In-Zn-O in the amorphous phase (In:Zn at. ratio 2:1), In atom (neighbours O at 2.11, 2.12, 2.13 and 2.25 Å; H at 1.82 Å; nearest metal Zn at 3.19 Å; 1.82 Å from the defect) at an O vacancy holding one H (charge +1; as H on metal; the missing O was bonded to 4 In; nearest metals In at 1.9 Å, In at 2.4 Å, In at 2.4 Å, In at 2.8 Å and Zn at 3.5 Å) by r2SCAN ΔSCF (remark: not checked against measurements; a learned potential made the glass; without the cell's charged background, about 0.2 eV higher per unit of positive charge) → In 3d binding energy relative to the average for indium in the defect-free film -0.07 eV